Calculated properties

- MgSnAsP [#33]: DFT-r2SCAN calculated bandgap 1.50 eV